Simulation summary

DFT-r2SCAN run on MnP-type PdSi in Pnma, No. 62, (010)-oriented surface, d_slab = 6.9 Å finished: density of states within about 0.2 eV of the Fermi energy = 0.353 states/eV per atom
DFT-PBEsol run on MnZn in Pm-3m, (110) surface, 10.4 Å film finished: density of states within about 0.2 eV of the Fermi energy = 0.776 states/eV per atom, degree of spin polarisation around EF = -58.44 %, largest local spin magnetic moment μ_spin = 3.363 Bohr magnetons
revPBE+D3(BJ) run on tetragonal CuSe in P4/nmm, No. 129 finished: density of states within about 0.2 eV of the Fermi energy = 0.681 states/eV per atom
DFT-PBEsol run on CoGa, slab cut parallel to the (110) plane, ~12 Å thick, outermost Ga replaced by Hf finished: density of states within about 0.2 eV of the Fermi energy = 0.649 states/eV per atom
DFT (LDA) run on hexagonal BeZrB in P-6m2, No. 187, (11-20)-oriented surface, d_slab = 6.8 Å finished: density of states within about 0.2 eV of the Fermi energy = 0.611 states/eV per atom
vdW-DF-cx run on trigonal CrMoCN in P3m1, No. 156, (11-20)-oriented surface, d_slab = 4.2 Å (remark: doubtful) finished: density of states within about 0.2 eV of the Fermi energy = 0.614 states/eV per atom
PW91 run on HfN in P63/mmc finished: density of states within about 0.2 eV of the Fermi energy = 0.264 states/eV per atom
DFT (LDA) run on fluorite-type CoSi2 in Fm-3m, (110) surface, 7.5 Å film finished: density of states within about 0.2 eV of the Fermi energy = 0.643 states/eV per atom
DFT-PBE run on orthorhombic TiSi in Cmmm, No. 65, (100)-oriented surface, d_slab = 10.9 Å finished: density of states within about 0.2 eV of the Fermi energy = 0.635 states/eV per atom
DFT-PBEsol run on BeFeNiSi in F-43m, (110) surface, 5.7 Å film (remark: doubtful) finished: density of states within about 0.2 eV of the Fermi energy = 0.766 states/eV per atom
DFT (LDA) run on rhombohedral Mo2N in R-3m, No. 166, (10-11)-oriented surface, d_slab = 7.3 Å finished: density of states within about 0.2 eV of the Fermi energy = 0.638 states/eV per atom
DFT-PBEsol run on orthorhombic AgAuPdSn in Pmn21, No. 31 finished: density of states within about 0.2 eV of the Fermi energy = 0.411 states/eV per atom
revPBE run on Ru, slab cut parallel to the (10-10) plane, ~7 Å thick finished: density of states within about 0.2 eV of the Fermi energy = 1.469 states/eV per atom
rev-vdW-DF2 run on CdI2-type FeBr2, ultrathin sheet, 4 ML finished: density of states within about 0.2 eV of the Fermi energy = 0.941 states/eV per atom, degree of spin polarisation around EF = -100 %, largest local spin magnetic moment μ_spin = 3.452 Bohr magnetons
DFT-PBE run on orthorhombic ordered Hf0.4Ti0.6N in Immm, No. 71, (001)-oriented surface, d_slab = 7.6 Å finished: density of states within about 0.2 eV of the Fermi energy = 0.637 states/eV per atom
PBE+D3(BJ) run on ZrTe2 in P-3m1, sheet, 5 layers finished: density of states within about 0.2 eV of the Fermi energy = 0.338 states/eV per atom
DFT-PBE run on Cu2Al5 in P-1, (010) surface, 11.3 Å film finished: density of states within about 0.2 eV of the Fermi energy = 0.344 states/eV per atom
DFT-r2SCAN run on MnCo2Si, slab cut parallel to the (110) plane, ~8 Å thick, outermost Co replaced by Fe finished: density of states within about 0.2 eV of the Fermi energy = 0.748 states/eV per atom, degree of spin polarisation around EF = -22.74 %, largest local spin magnetic moment μ_spin = 3.281 Bohr magnetons
DFT-r2SCAN run on ThCr2Si2-type BaRh2As2 finished: density of states within about 0.2 eV of the Fermi energy = 0.664 states/eV per atom
DFT-PBE run on Ba2CuO3 in Immm finished: density of states within about 0.2 eV of the Fermi energy = 0.127 states/eV per atom
DFT (LDA) run on monoclinic HfSnSe4 in C2/m, No. 12, ultrathin sheet, 2 ML finished: density of states within about 0.2 eV of the Fermi energy = 0.247 states/eV per atom
DFT-PBEsol run on rhombohedral Al2NP in R-3m, No. 166, (11-20)-oriented surface, d_slab = 9.4 Å finished: density of states within about 0.2 eV of the Fermi energy = 0.138 states/eV per atom
DFT-PBEsol run on ordered In0.25Al0.75, slab cut parallel to the (0001) plane, ~8 Å thick, outermost In replaced by Cd (remark: doubtful) finished: density of states within about 0.2 eV of the Fermi energy = 0.562 states/eV per atom
DFT-r2SCAN run on monoclinic Sc4COCl4 in P2/m, No. 10 finished: density of states within about 0.2 eV of the Fermi energy = 0.303 states/eV per atom
DFT-PBEsol run on cubic V2HfSi in Fm-3m, No. 225, (110)-oriented surface, d_slab = 4.3 Å (remark: doubtful) finished: density of states within about 0.2 eV of the Fermi energy = 1.108 states/eV per atom
LDA (VWN) run on bcc W, (111)-oriented surface, d_slab = 14.6 Å finished: density of states within about 0.2 eV of the Fermi energy = 0.447 states/eV per atom
DFT-PBEsol run on monoclinic Ru2GaBi in P21, No. 4, (001)-oriented surface, d_slab = 5.1 Å finished: density of states within about 0.2 eV of the Fermi energy = 0.673 states/eV per atom
DFT (LDA) run on orthorhombic ordered W0.5Mo0.5 in Cmmm, No. 65, (100)-oriented surface, d_slab = 9.4 Å finished: density of states within about 0.2 eV of the Fermi energy = 0.979 states/eV per atom
DFT-PBEsol run on hexagonal CoFe in P-6m2, No. 187, (11-20)-oriented surface, d_slab = 6.1 Å finished: density of states within about 0.2 eV of the Fermi energy = 1.099 states/eV per atom, degree of spin polarisation around EF = -63.73 %
DFT-PBE run on monoclinic ordered W0.2Mo0.8 in C2/m, No. 12, (100)-oriented surface, d_slab = 12.9 Å finished: density of states within about 0.2 eV of the Fermi energy = 0.736 states/eV per atom
DFT-PBEsol run on orthorhombic PdNiGe2 in Pmn21, No. 31 finished: density of states within about 0.2 eV of the Fermi energy = 0.274 states/eV per atom
DFT-r2SCAN run on trigonal CoNi2Si6 in P-3m1, No. 164, (10-10)-oriented surface, d_slab = 13.2 Å (remark: doubtful) finished: density of states within about 0.2 eV of the Fermi energy = 0.297 states/eV per atom